DFT results

| Formula | Case | Theory | Remark | Total ionization cross section at an incident electron energy of 10 eV [Å²] | Total ionization cross section at an incident electron energy of 12 eV [Å²] | Total ionization cross section at an incident electron energy of 15 eV [Å²] | Total ionization cross section at an incident electron energy of 20 eV [Å²] | Total ionization cross section at an incident electron energy of 30 eV [Å²] | Total ionization cross section at an incident electron energy of 50 eV [Å²] |
|---|---|---|---|---|---|---|---|---|---|
| gaseous MnS | name: manganese monosulfide | binary-encounter-Bethe (BEB) theory on Hartree-Fock orbitals with an ωB97M-V threshold | not checked against measurements; its ionization threshold is unsure; Hartree-Fock's electronic state may differ from DFT's | 0.741 | 1.92 | 3.51 | 5.34 | 7.32 | 8.35 |
| gaseous AlCl2(dmae) | name: dichloro(2-dimethylaminoethoxo)aluminium | binary-encounter-Bethe (BEB) theory on Hartree-Fock orbitals with an ωB97M-V threshold | not checked against measurements | 0.00478 | 0.272 | 2.10 | 6.55 | 13.6 | 19.8 |
| gaseous IrH(CO)4 | name: tetracarbonylhydridoiridium | binary-encounter-Bethe (BEB) theory on Hartree-Fock orbitals with an ωB97M-V threshold | not checked against measurements; Hartree-Fock's electronic state may differ from DFT's | 0.261 | 0.797 | 1.90 | 4.06 | 8.95 | 13.6 |
| gaseous SbHCl | name: chlorohydridoantimony | binary-encounter-Bethe (BEB) theory on Hartree-Fock orbitals with an ωB97M-V threshold | not checked against measurements | 0.232 | 0.738 | 2.07 | 4.20 | 6.73 | 8.26 |
| gaseous AlCl2(NMe2) | name: dichloro(dimethylamido)aluminium | binary-encounter-Bethe (BEB) theory on Hartree-Fock orbitals with an ωB97M-V threshold | not checked against measurements | 0.177 | 0.495 | 1.84 | 5.56 | 10.8 | 15.2 |
| gaseous CuF(dmap) | name: (1-dimethylamino-2-propoxo)fluorocopper | binary-encounter-Bethe (BEB) theory on Hartree-Fock orbitals with an ωB97M-V threshold | not checked against measurements; Hartree-Fock's electronic state may differ from DFT's | 0.134 | 0.424 | 1.36 | 4.68 | 10.5 | 16.3 |
| gaseous MoClBr4 | name: tetrabromochloromolybdenum | binary-encounter-Bethe (BEB) theory on Hartree-Fock orbitals with an ωB97M-V threshold | not checked against measurements; its ionization threshold is unsure; Hartree-Fock's electronic state may differ from DFT's | 0.0723 | 0.705 | 3.57 | 9.27 | 16.2 | 21.2 |
| gaseous AgI | name: silver monoiodide | binary-encounter-Bethe (BEB) theory on Hartree-Fock orbitals with an ωB97M-V threshold | not checked against measurements; its ionization threshold is unsure; Hartree-Fock's electronic state may differ from DFT's | 0.919 | 2.44 | 4.29 | 6.80 | 9.62 | 11.2 |